First-principles data

Within PBEsol on HSE06 geometries, Ir_i in alpha-Al2O3 (charge -2, spin 1/2, about C1 symmetry, nucleus: Al with 4 O at 1.78 to 1.92 Å and 1 Ir at 2.21 Å, 2.21 Å from the atom with the most spin) (remark: a lower, rearranged state exists; the isotropic part lacks core polarization) is found to have an isotropic ²⁷Al HFCC of -7.63 MHz and an axial part b of the aluminum-27 hyperfine interaction (A∥ = A_iso + 2b) of 0.78 MHz.
O_N–Ti_Al in AlN (charge 0, spin 1, about Cs symmetry, nucleus: Al with 4 N at 1.84 to 1.91 Å, 3.15 Å from the atom with the most spin, mean of 2 alike) was studied in PBEsol on HSE06 geometries (remark: the isotropic part lacks core polarization), where its isotropic ²⁷Al HFCC equals 6.58 MHz and its axial part b of the aluminum-27 hyperfine interaction (A∥ = A_iso + 2b) equals 0.62 MHz.